DFT results

| crystal | space group | experiment | functional | remark | result |
|---|---|---|---|---|---|
| Ba$_{3}$Si$_{2}$ (barium silicide) | P4$_{3}$2$_{1}$2, tetragonal | - | DFT (LDA) | - | density 4.957 g/cm³; mean distance to the nearest neighbour 2.956 Å; lattice constant a 6.126 Å; lattice constant c 16.72 Å; mean distance from the Si site to its first shell of neighbours 2.413 Å |
| HfZrCrN$_{3}$ (hafnium zirconium chromium nitride) | P3m1, trigonal | - | DFT-PBEsol | not the ground state | density 9.615 g/cm³; mean distance to the nearest neighbour 2.156 Å; lattice constant a 3.147 Å; lattice constant c 7.325 Å; mean distance from the Cr site to its 6 nearest neighbours 2.102 Å |
| Cu$_{2}$FI | Pmc2$_{1}$, orthorhombic | - | DFT-PBE | - | density 5.046 g/cm³; mean distance to the nearest neighbour 2.205 Å; lattice constant a 4.067 Å; lattice constant b 7.260 Å; lattice constant c 6.085 Å; mean distance from the F site to its 4 nearest neighbours 2.304 Å |
| rock-salt yttrium monosulfide | Fm$\bar{3}$m, cubic | density = 4.92 g/cm³ (cubic), a = 5.5 Å (NaCl structure) | DFT-PBE | - | density 4.754 g/cm³; mean distance to the nearest neighbour 2.764 Å; lattice constant a 5.529 Å; mean distance from the Y site to its 6 nearest neighbours 2.764 Å |
| BAl$_{2}$N$_{3}$ | P3m1, trigonal | - | DFT-PBE | - | density 3.233 g/cm³; mean distance to the nearest neighbour 1.730 Å; lattice constant a 2.959 Å; lattice constant c 7.233 Å; mean distance from the B site to its 4 nearest neighbours 1.723 Å |
| KBiTi$_{2}$O$_{6}$ (potassium bismuth titanium oxide) | P4/mmm, tetragonal | K0.5Bi0.5TiO3 (alloy, tetragonal, P4mm): density = 5.77 g/cm³ (ceramic, 298 K, X-ray density, powder XRD Rietveld) | DFT-PBE | - | density 6.008 g/cm³; mean distance to the nearest neighbour 2.113 Å; lattice constant a 3.941 Å; lattice constant c 7.825 Å; mean distance from the Bi site to its 12 nearest neighbours 2.704 Å |
| La$_{2}$PbHfO$_{6}$ (lanthanum lead hafnium oxide) | R$\bar{3}$, rhombohedral | - | DFT-PBE | - | density 7.597 g/cm³; mean distance to the nearest neighbour 2.202 Å; lattice constant a 6.211 Å; lattice constant c 14.91 Å; mean distance from the Hf site to its 6 nearest neighbours 2.104 Å |
| Fe$_{2}$CoPd$_{2}$ intermetallic | I4mm, tetragonal | - | DFT-PBEsol | - | density 10.03 g/cm³; mean distance to the nearest neighbour 2.523 Å; lattice constant a 2.712 Å; lattice constant c 17.27 Å; mean distance from the Pd site to its 10 nearest neighbours 2.653 Å |